(11-20)-oriented SrTiSn3 surface [P63/mmc, no. 194], 3.5 Å slab; vdW-DF-cx; work function Φ 4.03 eV